Calculations on Sc₂TaNbO₈ [P1̄] with vdW-DF3-opt1 (remark: doubtful: the cell and its end members may not have kept one structure) yield an energy of mixing ΔE_mix (reference states: ScTaO₄ and ScNbO₄, both in space group P21/c) of 0.160 meV/atom.